{"formula": "monoclinic Ba(BrO3)2·H2O", "sg": "No. 15", "case": "(110) surface plane", "xc": "r2SCAN", "specific surface energy [J/m²]": 0.28}
{"formula": "triclinic copper(II) orthovanadate (Cu3V2O8)", "sg": "No. 2", "case": "(1-10) surface plane", "xc": "r2SCAN", "specific surface energy [J/m²]": 0.60}
{"formula": "triclinic Mg6Ni", "sg": "No. 2", "case": "(01-3) surface plane, nonmagnetic calculation", "xc": "r2SCAN", "specific surface energy [J/m²]": 0.82}
{"formula": "C5A3 (pentacalcium trialuminate)", "case": "(111) surface plane", "xc": "r2SCAN", "specific surface energy [J/m²]": 1.28}
{"formula": "tetragonal Zn2SiTe4", "sg": "No. 82", "case": "(110) surface plane", "xc": "r2SCAN+rVV10", "specific surface energy [J/m²]": 0.68}
{"formula": "orthorhombic copper selenophosphate (Cu3PSe4)", "sg": "No. 31", "case": "(120) surface plane", "xc": "r2SCAN", "specific surface energy [J/m²]": 0.22}
{"formula": "monoclinic Rb2Mg2S3", "sg": "No. 12", "case": "(001) surface plane", "xc": "r2SCAN", "specific surface energy [J/m²]": 0.21}
{"formula": "HfTiZnN", "sg": "Cmcm", "case": "(001) surface", "xc": "r2SCAN", "specific surface energy [J/m²]": 1.88}
{"formula": "hexagonal Tb2PtGe3", "sg": "No. 191", "case": "(21-31) surface plane", "xc": "r2SCAN", "specific surface energy [J/m²]": 1.09}
{"formula": "ScIrO4", "sg": "P2/c", "case": "(100) surface", "xc": "r2SCAN", "specific surface energy [J/m²]": 1.06}
{"formula": "trigonal TbFe2Al", "sg": "No. 164", "case": "(10-11) surface plane", "xc": "r2SCAN", "specific surface energy [J/m²]": 1.59}
{"formula": "tetragonal Hf2TiN3", "sg": "No. 139", "case": "(110) surface plane", "xc": "r2SCAN", "specific surface energy [J/m²]": 1.60}
{"formula": "orthorhombic MnAlB", "sg": "No. 63", "case": "(010) surface plane", "xc": "r2SCAN", "specific surface energy [J/m²]": 1.31}
{"formula": "tetragonal BaLa2Se4", "sg": "No. 122", "case": "(321) surface plane", "xc": "r2SCAN", "specific surface energy [J/m²]": 0.58}
{"formula": "orthorhombic dicesium disulfide (Cs2S2)", "sg": "No. 71", "case": "(011) surface plane", "xc": "r2SCAN", "specific surface energy [J/m²]": 0.10}
{"formula": "orthorhombic Hf2Zn3", "sg": "No. 63", "case": "(131) surface plane", "xc": "r2SCAN", "specific surface energy [J/m²]": 1.67}
{"formula": "triclinic Bi2FeGaO6", "sg": "No. 1", "case": "(100) surface plane", "xc": "r2SCAN+U", "specific surface energy [J/m²]": 0.70}
{"formula": "cubic Co2GaSn", "sg": "No. 225", "case": "(331) surface plane", "xc": "r2SCAN", "specific surface energy [J/m²]": 1.23}
{"formula": "trigonal Mn4Fe2Ga3", "sg": "No. 164", "case": "(01-13) surface plane", "xc": "r2SCAN", "specific surface energy [J/m²]": 1.46}
{"formula": "orthorhombic LuNiGa", "sg": "No. 62", "case": "(100) surface plane, nonmagnetic calculation", "xc": "r2SCAN", "specific surface energy [J/m²]": 1.63}
{"formula": "Sm3Mg2Al", "sg": "P-3m1", "case": "(10-12) surface", "xc": "r2SCAN", "specific surface energy [J/m²]": 1.03}
{"formula": "tetragonal NaZn2GaSe4", "sg": "No. 82", "case": "(110) surface plane", "xc": "r2SCAN+rVV10", "remark": "perhaps lowered by a distortion", "specific surface energy [J/m²]": 0.46}
{"formula": "NaAsS2", "sg": "P21/c", "case": "(010) surface", "xc": "r2SCAN+rVV10", "specific surface energy [J/m²]": 0.23}
{"formula": "LiIn3As2S2", "sg": "P-4m2", "case": "(114) surface", "xc": "r2SCAN+rVV10", "specific surface energy [J/m²]": 0.64}
{"formula": "cubic antiperovskite Ca3SbN", "case": "(100) surface plane", "xc": "r2SCAN+rVV10", "remark": "may be polar", "specific surface energy [J/m²]": 1.16}
{"formula": "tetragonal KAgNi2F6", "sg": "No. 123", "case": "(001) surface plane", "xc": "r2SCAN+U", "specific surface energy [J/m²]": 0.59}
{"formula": "rhombohedral ordered Mg0.5Hg0.5O", "sg": "No. 166", "case": "(01-12) surface plane", "xc": "r2SCAN", "specific surface energy [J/m²]": 0.51}
{"formula": "tetragonal CoBe3", "sg": "No. 139", "case": "(001) surface plane", "xc": "r2SCAN", "specific surface energy [J/m²]": 2.68}
{"formula": "orthorhombic Li2Nd3In4", "sg": "No. 38", "case": "(111) surface plane", "xc": "r2SCAN", "specific surface energy [J/m²]": 1.06}
{"formula": "LuNi4As2", "sg": "P42/mnm", "case": "(301) surface, no spin", "xc": "r2SCAN", "specific surface energy [J/m²]": 1.62}
{"formula": "cubic ScNi4Au", "sg": "No. 216", "case": "(100) surface plane", "xc": "r2SCAN", "specific surface energy [J/m²]": 2.11}
{"formula": "rhombohedral NaSrBr3", "sg": "No. 148", "case": "(0001) surface plane", "xc": "r2SCAN+rVV10", "specific surface energy [J/m²]": 0.16}